DFT results

formula, case, method, remark, result
"SiOCH, modeled as methylated amorphous SiO2 with 2.8 Si-CH3 and 1.4 OH per nm²", "reaction O-H* + Ru(EtCp)2 → O-Ru(EtCp)* + EtCpH (Ru(EtCp)2 = bis(ethylcyclopentadienyl)ruthenium) at a full inhibitor layer of hexamethyldisilazane (bound by SiMe3(NHSiMe3) + H* → SiC3H9* + SiC3H11N; 0.7 per nm²), in-plane cell area 1.45 nm², pressure of the gas 10 Pa", transition-state theory on rev-vdW-DF2//r2SCAN+rVV10, not checked against measurements; one patch of a glass that a learned potential made; the slab may have a lower form; with estimated vibrations, Arrhenius activation energy of the reaction from the adsorbed state (250 °C) 2.32 eV; log10 of the rate constant of the reaction from the adsorbed state in s⁻¹ (250 °C) -9.2; log10 of the reverse rate constant in s⁻¹ (250 °C) 7.1; Arrhenius activation energy of desorption of the gaseous product (250 °C) 1.46 eV; log10 of the rate constant of desorption of the gaseous product in s⁻¹ (250 °C) 5.2; log10 of the reaction probability per collision (250 °C) -24.2
non-crystalline sp² BN, "reaction B-N + NH3 → B-NH2 + H-N of one molecule with one B-N bond, at the bond with the lowest TS energy found", r2SCAN+rVV10, "barely checked against measurements; the glass is a bond-switching model; probably about 0.2 eV too low, to judge by coupled cluster on molecules", activation barrier (from the molecule's lowest state beside the bond) 0.23 eV